- BaAg2Au (R-3m): DFT-r2SCAN ε2^inter(0.5 eV) 51, ε2^inter(0.75 eV) 39, ε2^inter(1 eV) 30, ε2^inter(1.25 eV) 16, ε2^inter(1.5 eV) 10, ε2^inter(2 eV) 6.9
- Zr4AlAs (P4/mcc): DFT-r2SCAN ε2^inter(0.5 eV) 53, ε2^inter(0.75 eV) 45, ε2^inter(1 eV) 35, ε2^inter(1.25 eV) 29, ε2^inter(1.5 eV) 23, ε2^inter(2 eV) 22
- Ca2Cu3GaGe4 (P-4m2): DFT-r2SCAN ε2^inter(3 eV) 17, ε2^inter(5 eV) 7.6
- Ba3Ir2Ga3 (Cmcm): DFT-r2SCAN ε2^inter(0.5 eV) 71, ε2^inter(0.75 eV) 44, ε2^inter(1 eV) 24, ε2^inter(1.25 eV) 19, ε2^inter(1.5 eV) 20, ε2^inter(2 eV) 17